Simulation summary

Compound	Symmetry	System	Method	Remark	Result	lab value
GeSi<sub>2</sub>	P3m1, no. 156	-	B3LYP	-	calculated band gap 1.71 eV	-
BaTiO3	Pm-3m	on the lattice of SrTiO3	GW (G0W0 from PBE)	-	calculated band gap 3.21 eV	unstrained BaTiO3 (Pm-3m): band gap 3.41 eV (thermal gap from high-temperature equilibrium conductivity (above 600 C), conductivity minimum vs PO2)
L10 PtZn	P4/mmm, no. 123	-3.6% biaxial strain in the (001) plane	DFT-PBE	doubtful	energy relative to the unstrained cell 23.57 meV/atom	-
Cs<sub>2</sub>BaV<sub>4</sub>O<sub>12</sub> (cesium barium vanadium oxide)	P4/mmm, no. 123	-	DFT (r2SCAN)	-	density 3.537 g/cm³; mean distance to the nearest neighbour 1.909 Å; lattice constant a 8.107 Å; lattice constant c 5.706 Å; mean distance from the Ba site to its 8 nearest neighbours 2.745 Å	-